Computed values

the gas-phase protolysis Si(CH3)4 + HCl → SiCl(CH3)3 + CH4 by ωB97X-D3(BJ) => first reactant's reacting Si–C bond length 1.88 Å, Mayer bond order (MBO) of the reactive Si–C bond in the first reactant 1.12, Hirshfeld partial charge on the Si atom of the first reactant 0.39 e, length of the reacting H–Cl bond in the second reactant 1.28 Å, MBO of the reacting H–Cl bond in reactant 2 0.99
Te on Mo's site in free-standing monolayer 2H-MoTe2 by HSE06 (remark: such values missed their lab check) => (0/1-) acceptor level above the valence band 0.82 eV, (0/1-) acceptor level below the conduction band 0.75 eV, ε(0/-1) vs. vacuum -4.39 eV
an O vacancy near the interface of SiO2 on Si3N4, 1.5 Å into the amorphous SiO2 from interface 1, at a site bonded to 2 Si by HSE06 (remark: one site in one model; includes a wider rearrangement of the stack; not converged with the cell's size; this method missed its lab check) => defect level (+2/0) above E_V of a-Si₃N₄ 0.03 eV, E_c − E(+2/0), amorphous Si₃N₄ 4.41 eV, defect level (+2/0) above E_V of a-SiO₂ 2.44 eV, E_c − E(+2/0), amorphous SiO₂ 5.03 eV
amorphous SiO₂ with 4.1 OH/nm², loss peak (mostly the O-H stretch of OH bonded to Si) in the infrared difference spectrum (after less before, reacting groups only, field normal to the surface, 20 cm-1 line width) of the step O-H* + SiMe3Cl → O-SiMe3* + HCl, 1.5 nm² cell by r2SCAN+rVV10 (remark: such values missed their lab check in r2SCAN+rVV10; one small patch, and a learned potential made the glass; the product may have lower forms) => harmonic normal-mode frequency 3849 cm⁻¹
non-crystalline InGaZnO₄, Zn atom (neighbours O at 1.89, 1.95 and 1.99 Å; H at 1.75 Å; nearest metal Ga at 2.97 Å; 1.75 Å from the defect) at an O vacancy holding one H (charge +1; as H on metal; the missing O was bonded to 1 In and 2 Zn; nearest metals Zn at 2.0 Å, In at 2.1 Å, Zn at 2.3 Å, Ga at 2.8 Å and Ga at 3.0 Å) by r²SCAN (remark: such values missed their lab check; a learned potential made the glass) => C_Q (e²qQ/h) of ⁶⁷Zn 21.6 MHz, asymmetry parameter of the nuclear quadrupole interaction 0.54
amorphous TiO₂ with 4.1 OH/nm², reaction O-H* + HfCl4 → O-HfCl3* + HCl at a full inhibitor layer of 3-hexyne (bound by hexyne + H* → C6H11*; 2.7 per nm²), less one molecule per cell,, 1.46 nm² cell, gas at 10 Pa by transition-state theory on r2SCAN+rVV10 (remark: not checked against measurements; an unconfirmed saddle; one patch of a glass that a learned potential made; the separated products may be too high; with estimated vibrations) => common logarithm of the net per-site reaction rate in s⁻¹ at 150 °C, competition from other reactions ignored -3.2, common logarithm of the net per-site reaction rate in s⁻¹ at 250 °C, competition from other reactions ignored 0.3, common logarithm of the net per-site reaction rate in s⁻¹ at 350 °C, competition from other reactions ignored 2.6
theta-CuAl2 in I4/mcm, Ru on Cu's site by PBEsol (remark: not checked against measurements) => lowest principal value of the force dipole tensor (positive when it dilates the crystal) 1.8 eV, P_2, elastic dipole tensor eigenvalue with P_1 ≤ P_2 ≤ P_3 (positive for expansion) 2.4 eV, maximum eigenvalue of the elastic dipole tensor P_ij (positive = expansive) 2.4 eV
polar orthorhombic Hf₀.₅Zr₀.₅O₂ whose cation sites are 3.12% La and 3.12% Gd, with 1.56% of the O sites vacant to compensate, stress-free, one quasi-random Hf15Zr15LaGdO63 cell by HSE06 (remark: not checked against measurements) => mean electronic dielectric constant 4.51